DFT results

## SnSi5Ge6 in Pmm2, Bi substituting for Ge (site 4 of 4), 1 in 12
PBE results
remark: doubtful
substitutional energy: 1.17 eV

## ordered Cd0.5Hg0.25Zn0.25Se in No. 1, Ag on the Hg site (Ag_{Hg}), site fraction 1/4
r2SCAN results
remark: doubtful: it includes the strain energy of another functional's geometry
substitutional energy: 0.91 eV